Calculated properties

Calculations on an O atom (bonded to 2 Ga and 1 Zn; 3.52 Å from the defect) at interstitial H (charge +1; as a hydroxyl; nearest metals Ga at 2.4 Å, Ga at 2.5 Å, Ga at 2.5 Å, Ga at 2.6 Å and Zn at 2.8 Å) in low-density a-InGaZnO4 (ρ = 5.24 g/cm³) with r²SCAN (remark: not checked against measurements; a learned potential made the glass; without the cell's charged background, about 0.2 eV higher per unit of positive charge; with the core hole its sign may differ) yield an initial-state O 1s binding-energy shift (relative to its element's mean in the defect-free film) of 0.32 eV and an initial-state O 1s binding-energy shift (relative to the same atom without the defect) of 0.20 eV.